First-principles data

According to HSE, the point defect Pb_Hg^{0} in monoclinic Pb2HgS2I2 (#12) (calculated in a cell of 35 atoms) has a calculated largest spacing between adjacent energy levels near the Fermi level of 2.548 eV and a calculated ε(lowest unoccupied) − ε(highest occupied) of 2.548 eV.
At the r²SCAN level, triclinic Cs7KCd4Pb4 (#1) (long dopant–dopant distance) shows a calculated largest spacing between adjacent energy levels near the Fermi level of 0.388 eV and a calculated ε(lowest unoccupied) − ε(highest occupied) of 0.388 eV.